First-principles data

With r2SCAN on HSE06 geometries, we obtain for a Cu dopant on a Mg site (Cu(Mg)) in MgO (charge 0, spin 1/2, about D4h symmetry, nucleus: Cu with 6 O at 2.03 to 2.16 Å, part of the defect and with the most spin) (remark: not checked against measurements) a copper-63 quadrupolar coupling constant of -131 MHz.